Within r²SCAN+rVV10, O3 adsorbed on bare tetragonal SrTiO3(001), TiO2-ended (coverage 0.83 per nm², intact) (remark: the gap nearly closes, so it's sensitive to the cell and method; the real surface's reconstruction is left out) is found to have a d_min(O_ads-Ti_surf) of 2.07 angstrom and a largest O-O bond length change, adsorbed minus free molecule of 0.089 angstrom.